Calculated properties

gaseous W(CO)4(py) (name: tetracarbonyl(pyridine)tungsten) was studied in binary-encounter-Bethe (BEB) theory on Hartree-Fock orbitals with an ωB97M-V threshold (remark: not checked against measurements), where its total electron-impact ionization cross section at 8 eV equals 0.345 Å², its total electron-impact ionization cross section at 10 eV equals 1.71 Å², its total electron-impact ionization cross section at 12 eV equals 3.06 Å², its total electron-impact ionization cross section at 15 eV equals 5.12 Å², its total electron-impact ionization cross section at 20 eV equals 9.60 Å² and its total electron-impact ionization cross section at 30 eV equals 17.8 Å².
Within binary-encounter-Bethe (BEB) theory on G0W0 levels//ωB97X-D3(BJ), gaseous TaBr2 (name: tantalum dibromide) (remark: not checked against measurements; a ground state's spin is unsure) is found to have a total electron-impact ionization cross section at 8 eV of 0.00702 Å², a total electron-impact ionization cross section at 10 eV of 0.534 Å², a total electron-impact ionization cross section at 12 eV of 1.49 Å², a total electron-impact ionization cross section at 15 eV of 4.24 Å², a total electron-impact ionization cross section at 20 eV of 7.89 Å² and a total electron-impact ionization cross section at 30 eV of 11.9 Å².
gaseous WI3 (name: tungsten triiodide) was studied in binary-encounter-Bethe (BEB) theory on G0W0 levels//ωB97X-D3(BJ) (remark: not checked against measurements), where its total electron-impact ionization cross section at 8 eV equals 0.0107 Å², its total electron-impact ionization cross section at 10 eV equals 0.576 Å², its total electron-impact ionization cross section at 12 eV equals 2.86 Å², its total electron-impact ionization cross section at 15 eV equals 7.48 Å², its total electron-impact ionization cross section at 20 eV equals 13.1 Å² and its total electron-impact ionization cross section at 30 eV equals 19.4 Å².
Within binary-encounter-Bethe (BEB) theory on G0W0 levels//ωB97X-D3(BJ), gaseous Sn(hmds) (name: (bis(trimethylsilyl)amido)tin) (remark: not checked against measurements) is found to have a total electron-impact ionization cross section at 8 eV of 0.639 Å², a total electron-impact ionization cross section at 10 eV of 1.47 Å², a total electron-impact ionization cross section at 12 eV of 3.05 Å², a total electron-impact ionization cross section at 15 eV of 6.94 Å², a total electron-impact ionization cross section at 20 eV of 15.1 Å² and a total electron-impact ionization cross section at 30 eV of 25.6 Å².